Computed values

Formula & Space group & System & Functional & Remark & Result \\
\hline
fluorine substituting for oxygen in amorphous indium gallium zinc oxide (In:Ga:Zn = 1:4:1) & - & O site originally coordinated by three Ga atoms at 1.83, 1.92 and 2.15 Å & DD-PBE0 & a learned potential made the glass; not checked against measurements; one site in one model & Fermi level, counted upwards from the conduction band minimum, at which the ion takes two electrons and parts into a neutral O vacancy and a distant ion (charge +1) -0.22 eV \\
Mo substituting for Si at the (114)[1-10] symmetric tilt grain boundary in C11b WSi2 & - & one solute atom per 0.82 nm² & r2SCAN & not checked against measurements & segregation energy at the most stable site, relative to a substitutional site in bulk WSi$_2$ (negative = favorable segregation) -3.20 eV \\
GaN(0001), with three Cl for every four top Ga atoms & - & ligand transfer Cl* + Hacac → acac* + HCl, which hands acac to a top Ga atom (originally bonded to 3 N and 2 Cl), 1.05 nm² cell & ωB97M-V//r2SCAN+rVV10 & not checked against measurements; other bonds change too; the polar slab has an unscreened field & net reaction energy including product desorption, relative to the separated reactants -0.30 eV; reaction energy before product desorption, relative to the separated reactants 0.01 eV \\
cubic boron monoarsenide & - & C$_{i}$ migration, path: the lowest for long-range travel, charge -2 & r2SCAN & an unconfirmed saddle; not checked against measurements & migration barrier 1.47 eV; activation volume for migration (positive when the barrier increases with pressure) -0.2 Å^3; minimum ∂E$_m$/∂ε$_{biax}$ over orientations, (001) plane, tensile strain positive -56 meV/%; highest slope of migration energy vs. tensile biaxial strain in the (001) plane among hop orientations 119 meV/%; (∂E$_m$/∂ε)_min over orientations, uniaxial stress along [110], tension positive -60 meV/%; maximum strain derivative of the migration barrier over orientations, uniaxial stress along [110] (tensile strain positive) 128 meV/% \\
zincblende aluminum monophosphide & F$\bar{4}$3m & Al-site Sn, q = +1 & PBEsol (partly with r2SCAN force constants) + T-matrix & not checked against measurements; the defect's scattering is probably a little low; a charged defect's resonance can depend on the cell's size & lowest resonant phonon-scattering frequency, sharp or broad, from the scattering phase shifts 2.5 THz \\
1T-HfS2 & P-3m1 & Sr on Hf's site & HSE06 & - & transition level (0/2+) above E$_v$ 0.60 eV; transition level (0/2+) below E$_c$ 1.27 eV; transition level (2-/0) above E$_v$ 0.84 eV; transition level (2-/0) below E$_c$ 1.03 eV \\
chlorinated α-Al$_2$O$_3$(0001) with surface densities of 5.1 nm⁻² terminal Cl and 5.1 nm⁻² bridging OH & - & reaction O-H* + Si2Cl6 → O-Si(SiCl3)Cl2* + HCl (first ligand exchange; SiCl3 = trichlorosilyl), simulation cell of area 1.37 nm² & transition-state theory on HSE06-D3(BJ)//r2SCAN+rVV10 & r2SCAN+rVV10 missed its lab check on barriers & common logarithm of the rate coefficient in s⁻¹ for reaction from the adsorbed state at T = 300 °C -13.8; common logarithm of the rate coefficient in s⁻¹ for reaction from the adsorbed state at T = 400 °C -10.0 \\
aqueous oxidation of the Si-Si bond of Si(OH)3-SiH2BH3⁻ (a cluster model of boron-doped silicon) by H2O2 & - & 3 additional explicit water molecules, 1 M etchant, single-step oxidation & ωB97M-V/SMD//B3LYP-D4 & this method missed its lab check; the change with temperature is unreliable & Gibbs free energy barrier at 80 °C (largest rise from the reactants or any preceding minimum) 137.2 kJ mol⁻¹; common logarithm of the transition-state theory (TST) rate per bond per second in 1 molar etchant at 80 °C -7.4 \\
CH$_3$CH$_2$I(ad) → C$_2$H$_5$(ad) + I(ad) on Cp/Rh(111) (Cp precoverage 1.9 × 10¹⁴ cm⁻²) & - & A = 1.57 nm² & RPBE//rev-vdW-DF2 & the clean surface's cell may differ in width & transition-state destabilisation relative to the clean surface, both energies referenced to the gas (positive = less stable) 0.44 eV \\
cristobalite-like germanium(IV) selenide & I$\bar{4}$2d & Ge-site Sr & DD-RSH-CAM & a charge may not be stable; a further charge may be stable & maximum stable charge state, q$_{max}$ 4 e \\
CH$_3$CH$_2$OH* → CH$_3$CH$_2$O* + H* on Ru(0001) with 1.9 chd per nm² & - & 1.59 nm² cell, chd: 1,3-cyclohexadiene & harmonic transition-state theory on r2SCAN+rVV10//rev-vdW-DF2 & the same calculation in rev-vdW-DF2 missed its lab check on clean surfaces' barriers; any barrier to entering the layer is left out & log10(s$_r$) at 300 °C, with s$_r$ the reactive sticking coefficient without blocking by the layer -1.7 \\
Si vacancy with 2 added H atoms near the HfO$_2$/Si(001) interface & - & in the silicon, 3.1 Å away from interface 1 with HfO$_2$, top (001) face & HSE06 & one site in one model; a metastable level; the passivant doesn't stay bonded at the defect; includes a wider rearrangement of the stack; its depth differs with its charge; this method missed its lab check & E$_t$ − E$_v$ (+3/+2), Si 1.13 eV \\
bare m-HfO$_2$($\bar{1}$11) surface & - & Si atom (bonded to 4 H, and to O of the surface) of intact adsorbed SiH4, 0.76 nm⁻² coverage & HSE06 ΔSCF on r2SCAN+rVV10 geometries & not checked against measurements; at best metastable, as a reacted form is lower & Si 2p3/2 binding energy shift relative to Si bonded to 4 H in gas-phase SiH$_4$ -1.26 eV \\
clean (100) surface of silicon with p(2×2) ordering of buckled dimers & - & Cl atom (bonded to Mo, and to Si of the surface; one of 4 alike) of intact adsorbed MoCl5, 0.85 nm⁻² coverage & r2SCAN+rVV10 & may be in another magnetic state; at best metastable, as a reacted form is lower & Cl–Mo bond length 2.47 Å; Cl–Si bond length to the surface 2.25 Å; Δz above the uppermost heavy atom of the adsorbate-free surface 1.6 Å \\
ordered ZnSe$_{0.25}$S$_{0.75}$ & P$\bar{4}$3m & Fe interstitial, atomically ordered alloy, growth limit most favourable to defect formation, iron chemical potential of 0 eV measured from the element & r2SCAN with HSE06 band edges & a lower state may be missing; not checked against measurements & formation energy (charge +2, Fermi level at VBM) -0.30 eV; formation energy (charge +1, Fermi level at VBM) 0.84 eV; formation energy (charge 0, Fermi level at VBM) 3.32 eV; formation energy (charge -1, Fermi level at VBM) 6.42 eV; formation energy (charge -2, Fermi level at VBM) 10.14 eV; formation energy (E$_F$ = E$_g$/2) 2.35 eV \\
Ta$_4$N$_5$ & I4/m & hafnium impurity atoms dissolved, Δμ$_i$ ≤ 0 and vacancy E$_f$ ≥ 0 as the only bounds on the rich limits, no limits from other compounds & optB86b-vdW on r2SCAN geometries & not checked against measurements & activation energy for interstitial diffusion at equilibrium under Ta-rich conditions, referenced to the most stable site 5.92 eV; activation energy for interstitial diffusion at equilibrium under N-rich conditions, referenced to the most stable site 8.47 eV \\
beta-Ga2O3 & C2/m & Rh on Ga's site, charge +1, spin 1/2, on the Ga site with 6 O at a mean 2.00 Å, about Cs symmetry, nucleus: O with 3 Ga at 1.90 to 2.13 Å and 1 Rh at 1.98 Å, 1.98 Å from the atom with the most spin & r2SCAN on HSE06 geometries & - & Voronoi spin population of the atom 0.024 electrons \\
H diffusion in bulk bcc W & - & - & RPBE & the same calculation in r2SCAN missed its lab check & E$_a$ (diffusion, incl. any defect formation) 0.20 eV \\
ZrC & Fm-3m & Hf migration by the vacancy mechanism, on Zr's site, paired with a vacancy of Zr & r2SCAN & not checked against measurements; a lower resting form isn't counted & binding energy of the solute–vacancy pair (positive values mean binding) 0.03 eV \\
Sb-doped InGaZnO$_4$ (R3m, 25% of Zn sites substituted, 3.1×10²¹ cm⁻³) & - & crystal with Ga and Zn in separate layers, periodic array of neutral dopants, at the undoped r2SCAN lattice, site symmetry 1 & r2SCAN & not checked against measurements; the host is distorted throughout the cell; another form is close in energy, and other methods may prefer it & relative change in lattice parameter c on relaxing the cell 1.685 %; lattice strain ε$_{⊥c}$ for an unconstrained cell 0.958 %; linear lattice dilation per unit dopant density 3.91 Å^3; computed strain-only band gap change ΔE$_g$ on doping -0.151 eV \\
O-vacancy defect near the interface of an amorphous La$_2$O$_3$ film on amorphous SiO$_2$ & - & z = 1.5 Å into a-La$_2$O$_3$ (z = 0 at interface 2), bonding neighbors: 4 La & HISS & one site in one model; a nearby site is lower; a lower state of another sort isn't counted; not converged with the cell's size; the same calculation in HSE06 missed its lab check & (+1/0) charge transition level above the a-La$_2$O$_3$ VBM 4.10 eV \\
ZrSe$_2$-supported ZrSSe layer (S-Zr-Se upward) in AbC BaC registry & - & atomic planes listed from the bottom, A/B/C for anions, layers strained to share one in-plane unit cell & rev-vdW-DF2 & not checked against measurements & Δφ (electrostatic potential in vacuum, above minus below) -90.8 mV; rigid-layer shear mode frequency 13.7 1/cm; rigid-layer LBM frequency 33.9 1/cm \\
diffusion of the interstitial C in bulk fluorite NiSi2 & - & - & PBEsol & not checked against measurements & migration energy 0.50 eV \\
2H-WSe$_2$ (space group P63/mmc) with F replacing 1% of the Se atoms (3.2×10²⁰ cm⁻³) & - & 3D bulk layered phase, charge-neutral ordered dopants, undoped r2SCAN+rVV10 cell, dopant site with only a mirror plane (m), no spin-orbit & TASK on r2SCAN+rVV10 geometries & not checked against measurements; another form is close in energy, and other methods may prefer it & F character of the CBM 0.5 %; difference in conduction band edge energy between spin channels (minority minus majority) -0.002 eV \\
Ge(111) with a monolayer of H (one on each outermost Ge atom) & - & etch step (*Ge)GeHF2 + HF(g) + H2O(g) → *GeH + GeHF3(g) + H2O(g) (HF breaking the last Ge-Ge back bond, with H2O as the proton's relay), in-plane cell area of 1.25 nm² & transition-state theory on HSE06-D3(BJ)//r2SCAN+rVV10 & r2SCAN+rVV10 missed its lab check on barriers; a lower path may exist & common logarithm of the rate coefficient in s⁻¹ for crossing the barrier from the adsorbed state at 25 °C -17.8; common logarithm of the rate coefficient in s⁻¹ for crossing the barrier from the adsorbed state at 250 °C -5.1; common logarithm of the rate coefficient in s⁻¹ for crossing the barrier from the adsorbed state at 600 °C 1.7 \\
pristine MgO (100) facet & - & surface Mg atom (bonded to 5 O, and to Si of the adsorbate; 0.1 Å above the adsorbate-free surface's top heavy atom) beside the adsorbed product of the step Si2Cl6 → SiCl3* + SiCl3* (SiCl3 = trichlorosilyl), 0.71 nm⁻² coverage & r2SCAN on r2SCAN+rVV10 geometries & the product may have lower forms & atoms-in-molecules (AIM) charge on Mg in the ground state 1.67 e; QTAIM charge of Mg in the presence of the core hole, including the hole's charge 2.17 e \\
Sn_In near the a-HfO$_2$/a-In$_3$GaZn$_2$O$_8$ interface & - & z = 4.0 Å into a-In$_3$GaZn$_2$O$_8$ (z = 0 at interface 2), bonding neighbors: 5 O & HSE06 & one site in one model; shallow levels aren't counted & lowest-formation-energy charge state across the whole amorphous In$_3$GaZn$_2$O$_8$ band gap 1 e \\
ordered Hf$_{0.5}$Zr$_{0.5}$O$_2$ & Pc & O self-interstitial adjacent to Hf-site Si, polar orthorhombic phase, Hf and Zr in alternate (001) planes, charge +1, spin 1/2, about C1 symmetry, nucleus: O with 1 Si at 1.88 Å, 1 Hf at 2.09 Å and 1 Zr at 2.19 Å, 2.43 Å from the atom with the most spin & PBEsol on HSE06 geometries & this charge is never the stable one & ¹⁷O isotropic hyperfine coupling constant -1.75 MHz; ¹⁷O anisotropic HFCC A$_{aniso}$ (A∥ = A$_{iso}$ + 2A_aniso) -7.55 MHz; nuclear quadrupole coupling constant of ¹⁷O -3.06 MHz; Voronoi spin population of the atom 0.046 electrons \\
(2×2)-O_fcc/Pt(111) at θ_O = 0.25 & - & C atom (in C5H4N; bonded to H, N and C) of reacted pyridine (split into C5H4N (on O and Pt) and H (on Pt)), 0.94 nm⁻² coverage & r2SCAN ΔSCF on r2SCAN+rVV10 geometries & not checked against measurements; other products may be lower & core-level C 1s binding-energy shift (relative to C bonded to H, N and C in gaseous pyridine, after adding the adsorbate-free surface's work function) -0.81 eV; initial-state part of the C 1s shift (relative to C bonded to H, N and C in gaseous pyridine, after adding the adsorbate-free surface's work function) 1.49 eV; final-state (screening) part of the C 1s shift (relative to C bonded to H, N and C in gaseous pyridine, after adding the adsorbate-free surface's work function) -2.30 eV \\
N vacancy in the interfacial region of pseudomorphic Al$_{0.25}$Ga$_{0.75}$N on GaN(0001) & - & 1.0 Å into the Al0.25Ga0.75N from interface 1, the Ga face, (0001), of GaN against Al0.25Ga0.75N & HSE06 & one site in one model; a metastable level; this method missed its lab check & +3/+2 CTL relative to the GaN VBM 0.52 eV; +2/+1 CTL relative to the GaN VBM 0.42 eV \\
layered hexagonal (held flat) AlN with Ga on 16.7% of the cation sites and Lu on 16.7% of the cation sites & - & stress-free, one quasi-random Al32Ga8Lu8N48 cell & r2SCAN+rVV10 & - & volume per cation site 21.77 Å^3; c/a ratio 1.287 \\
Ni interstitial in a-Ta$_2$O$_5$ & - & E$_F$ − E$_{VBM}$ = E$_g$/2 & HSE06 on r2SCAN geometries & not checked against measurements; a learned potential made the glass & lowest-energy charge state 2 e \\